Calculated properties

When Mg<sub>3</sub>VO<sub>4</sub> (P2/c, no. 13) is calculated with r2SCAN+U, the phonon mean free path at 50% cumulative lattice thermal conductivity at 300 K (BTE, r2SCAN+U) is 43.8 nm and the four-phonon scattering fraction for heat-carrying modes at 300 K from the Boltzmann transport equation with r2SCAN+U is 6.0 %.
When GaMoO<sub>3</sub> (C2/c, no. 15) is calculated with r2SCAN+U, the phonon mean free path at 50% cumulative lattice thermal conductivity at 300 K (BTE, r2SCAN+U) is 106.4 nm and the four-phonon scattering fraction for heat-carrying modes at 300 K from the Boltzmann transport equation with r2SCAN+U is 9.6 %.